Simulation summary

Q: What does rev-vdW-DF2//r2SCAN+rVV10 give for the reaction C3H9Si* + H2 → C3H10Si + H* at a full inhibitor layer of hexamethyldisilazane (bound by SiMe3(NHSiMe3) + H* → SiC3H9* + SiC3H11N; 0.7 per nm²) on methylated a-SiO2 (SiOCH model) with 2.8 Si-CH3 and 1.4 OH per nm² (supercell area of 1.45 nm²) (remark: r2SCAN+rVV10 missed its lab check on layers' densities and losses; one patch of a glass that a learned potential made; the slab may have a lower form)?
A: The activation barrier (from the adsorbed state) is 2.57 eV, the transition-state energy (relative to the separated reactants) is 2.50 eV, the reaction energy (from the separated reactants to the adsorbed products) is 0.88 eV, the reaction energy (from the separated reactants to the separated products) is 1.33 eV and the desorption energy of the gaseous product is 0.45 eV.

Q: What does r2SCAN+rVV10 give for the reaction GeCl4 → GeCl3* + Cl* on Si(100) (2×1) reconstructed surface with every dimer atom capped by one H (supercell area of 1.18 nm²) (remark: this method missed its lab check on barriers)?
A: The activation barrier (from the adsorbed state) is 2.31 eV and the transition-state energy (relative to the separated reactants) is 1.99 eV.

Q: What does HSE06-D3(BJ)//r2SCAN+rVV10 give for the reaction N-[C4H8O]* + Hf(OtBu)4 → N-Hf(OtBu)3* + [C4H8O]OtBu* (Hf(OtBu)4 = tetrakis(tert-butoxo)hafnium) at a full inhibitor layer of butanal (bound by butanal → C4H8O*; 0.9 per nm²) on amorphous Si3N4 with 4.3 NH2 and 4.3 NH per nm² (1.16 nm² cell) (remark: not checked against measurements; a higher saddle may lie on the way; an unconfirmed saddle; crowded by its periodic images; its edge-sharing tetrahedra may be unusually reactive; one patch of a glass that a learned potential made; the slab has a lower form)?
A: The activation barrier (from the adsorbed state) is 2.95 eV.